Simulation summary

monoclinic KTe4 (potassium telluride) (space group No. 14), H interstitial defect by r²SCAN+rVV10 → single-atom hydrogen binding energy in the host -0.89 eV, lattice volume expansion due to a single hydrogen interstitial 8.9 Å3, change in total magnetic moment of the cell on adding one H atom 0.00 μ_B
orthorhombic intermetallic Tm2ZrNi2 (space group No. 58), H interstitial defect by r2SCAN meta-GGA (remark: 4f moments left out) → single-atom hydrogen binding energy in the host 1.04 eV, lattice volume expansion due to a single hydrogen interstitial 0.9 Å3, change in total magnetic moment of the cell on adding one H atom 0.00 μ_B